Simulation summary

- triclinic WSn<sub>2</sub>S<sub>4</sub>Se<sub>2</sub> (P1, triclinic), ordered variant in Cm: LDA density of states within about 0.4 eV of the Fermi energy 0.329 states/eV per atom
- hexagonal Mg<sub>6</sub>MnAs<sub>2</sub> (P-62m, hexagonal), 42% unlike-species pairs, P-62m ordering: PBEsol (remark: not the ground state) density of states within about 0.4 eV of the Fermi energy 0.480 states/eV per atom, spin polarization near the Fermi level -25.45 %, largest single-site spin moment (m<sub>max</sub>) 3.367 μB, energy per atom referenced to the P-62m-ordered phase with 50% unlike pairs 13.71 meV atom⁻¹